Simulation summary

r²SCAN+rVV10 gives yttrium hypocarbide electride a compliances at 0 K (S11 + S12) of 5.16 1/TPa, a compliances at 0 K (S13) of -0.94 1/TPa and a compliances at 0 K (S33) of 9.10 1/TPa.
r²SCAN predicts that Ca3BN3 (P4/mmm) has a compliances at 0 K (S11 + S12) of 5.63 1/TPa, a compliances at 0 K (S13) of -1.75 1/TPa and a compliances at 0 K (S33) of 7.53 1/TPa.
r²SCAN+U gives orthorhombic CaVO3 a compliances at 0 K (S11) of 4.54 1/TPa, a compliances at 0 K (S22) of 4.26 1/TPa, a compliances at 0 K (S33) of 4.27 1/TPa, a compliances at 0 K (S12) of -1.38 1/TPa, a compliances at 0 K (S13) of -1.51 1/TPa and a compliances at 0 K (S23) of -0.87 1/TPa.
r²SCAN+rVV10 gives 1T-HfSe2 (P-3m1) a compliances at 0 K (S11 + S12) of 6.82 1/TPa, a compliances at 0 K (S13) of -1.57 1/TPa and a compliances at 0 K (S33) of 28.6 1/TPa.
r²SCAN predicts that Sr2Zr7O16 (R-3) has a compliances at 0 K (S11 + S12) of 3.07 1/TPa, a compliances at 0 K (S13) of -1.18 1/TPa and a compliances at 0 K (S33) of 4.04 1/TPa.
r²SCAN gives Ag3O (P-31m) a compliances at 0 K (S11 + S12) of 11.1 1/TPa, a compliances at 0 K (S13) of -6.98 1/TPa and a compliances at 0 K (S33) of 15.0 1/TPa.
r²SCAN gives chalcopyrite AGS (I-42d) a compliances at 0 K (S11 + S12) of 16.5 1/TPa, a compliances at 0 K (S13) of -12.3 1/TPa and a compliances at 0 K (S33) of 31.2 1/TPa.
r²SCAN predicts that ZrFeP (Pnma) has a compliances at 0 K (S11) of 4.36 1/TPa, a compliances at 0 K (S22) of 5.14 1/TPa, a compliances at 0 K (S33) of 5.20 1/TPa, a compliances at 0 K (S12) of -1.86 1/TPa, a compliances at 0 K (S13) of -0.57 1/TPa and a compliances at 0 K (S23) of -1.67 1/TPa.
r²SCAN+rVV10 predicts that Ba5Bi3 (P63/mcm) has a compliances at 0 K (S11 + S12) of 14.2 1/TPa, a compliances at 0 K (S13) of -5.82 1/TPa and a compliances at 0 K (S33) of 35.3 1/TPa.
r²SCAN gives orthorhombic palladium monosilicide a compliances at 0 K (S11) of 6.04 1/TPa, a compliances at 0 K (S22) of 12.1 1/TPa, a compliances at 0 K (S33) of 7.24 1/TPa, a compliances at 0 K (S12) of -3.76 1/TPa, a compliances at 0 K (S13) of -0.42 1/TPa and a compliances at 0 K (S23) of -5.36 1/TPa.
r²SCAN predicts that Sc2Ni2Sn (P4/mbm) has a compliances at 0 K (S11 + S12) of 7.21 1/TPa, a compliances at 0 K (S13) of -4.68 1/TPa and a compliances at 0 K (S33) of 13.5 1/TPa.
r²SCAN predicts that Mn3B4 (Immm) has a compliances at 0 K (S11) of 2.07 1/TPa, a compliances at 0 K (S22) of 3.19 1/TPa, a compliances at 0 K (S33) of 2.13 1/TPa, a compliances at 0 K (S12) of -0.63 1/TPa, a compliances at 0 K (S13) of -0.29 1/TPa and a compliances at 0 K (S23) of -0.54 1/TPa.
r²SCAN gives LaCrOS2 (Pnma) a compliances at 0 K (S11) of 5.97 1/TPa, a compliances at 0 K (S22) of 6.34 1/TPa, a compliances at 0 K (S33) of 7.96 1/TPa, a compliances at 0 K (S12) of -1.15 1/TPa, a compliances at 0 K (S13) of -1.84 1/TPa and a compliances at 0 K (S23) of -1.87 1/TPa.
r²SCAN gives δ-dinickel silicide a compliances at 0 K (S11) of 6.29 1/TPa, a compliances at 0 K (S22) of 4.00 1/TPa, a compliances at 0 K (S33) of 4.20 1/TPa, a compliances at 0 K (S12) of -1.81 1/TPa, a compliances at 0 K (S13) of -1.86 1/TPa and a compliances at 0 K (S23) of -1.13 1/TPa.
r²SCAN gives HfNi4P2 (P42/mnm) a compliances at 0 K (S11 + S12) of 3.56 1/TPa, a compliances at 0 K (S13) of -1.80 1/TPa and a compliances at 0 K (S33) of 4.85 1/TPa.
r²SCAN+rVV10 gives γ-gallium(II) selenide (R3m) a compliances at 0 K (S11 + S12) of 8.04 1/TPa, a compliances at 0 K (S13) of -2.58 1/TPa and a compliances at 0 K (S33) of 33.7 1/TPa.
r²SCAN gives Ti3SiC2 (P63/mmc) a compliances at 0 K (S11 + S12) of 2.45 1/TPa, a compliances at 0 K (S13) of -0.67 1/TPa and a compliances at 0 K (S33) of 3.10 1/TPa.
r²SCAN predicts that Nb4O5 (P42/nmc) has a compliances at 0 K (S11 + S12) of 2.43 1/TPa, a compliances at 0 K (S13) of -1.02 1/TPa and a compliances at 0 K (S33) of 3.34 1/TPa.
r²SCAN predicts that MnPt (P4/mmm) has a compliances at 0 K (S11 + S12) of 4.46 1/TPa, a compliances at 0 K (S13) of -2.37 1/TPa and a compliances at 0 K (S33) of 6.23 1/TPa.
r²SCAN predicts that ordered Sn0.75Ge0.25O2 (Immm) has a compliances at 0 K (S11) of 2.87 1/TPa, a compliances at 0 K (S22) of 2.92 1/TPa, a compliances at 0 K (S33) of 2.63 1/TPa, a compliances at 0 K (S12) of -1.19 1/TPa, a compliances at 0 K (S13) of -0.86 1/TPa and a compliances at 0 K (S23) of 0.32 1/TPa.
r²SCAN gives alpha2-trititanium aluminide a compliances at 0 K (S11 + S12) of 3.99 1/TPa, a compliances at 0 K (S13) of -1.09 1/TPa and a compliances at 0 K (S33) of 4.77 1/TPa.
r²SCAN predicts that CaZn (Cmcm) has a compliances at 0 K (S11) of 52.5 1/TPa, a compliances at 0 K (S22) of 44.1 1/TPa, a compliances at 0 K (S33) of 29.6 1/TPa, a compliances at 0 K (S12) of -23.1 1/TPa, a compliances at 0 K (S13) of -14.4 1/TPa and a compliances at 0 K (S23) of -10.6 1/TPa.
r²SCAN+U predicts that 2H-copper(I) ferrite has a compliances at 0 K (S11 + S12) of 4.20 1/TPa, a compliances at 0 K (S13) of -1.08 1/TPa and a compliances at 0 K (S33) of 2.75 1/TPa.
r²SCAN gives α-zirconium (P63/mmc) a compliances at 0 K (S11 + S12) of 5.90 1/TPa, a compliances at 0 K (S13) of -2.19 1/TPa and a compliances at 0 K (S33) of 7.58 1/TPa.